First-principles data

Calculations on Mn2TeSe3 (space group Pm) with r²SCAN+rVV10 yield a site-projected magnetic moment of Te of -0.26 μ_B.
Calculations on the (110) surface of orthorhombic AgZnPS4 (space group Pna21, no. 33) (S termination above AgS) with r²SCAN yield an outward relaxation of surface S atoms relative to the slab center of 0.08 Å.